First-principles data

Formula, Space group, Functional, Average of the 13 shortest interatomic distances from the Co site [Å]
CoFe3PtNi, Pm, GGA-PBEsol, 2.595